r²SCAN run on rhombohedral calcium ruthenium oxide (CaRuO3) [R-3c], Ru-99 Mossbauer data finished: Ru isomer shift relative to Ru metal = -0.29 mm/s, ruthenium nuclear quadrupole coupling e²Qq = -0.09 mm/s, Ru-site V_zz = -1.18 ×10²¹ V/m², quadrupole asymmetry parameter for ruthenium = 0.00
r²SCAN run on HfTiRu2 [Fm-3m], 99Ru Mössbauer spectrum finished: Ru isomer shift relative to Ru metal = -0.05 mm/s, ruthenium nuclear quadrupole coupling e²Qq = 0.00 mm/s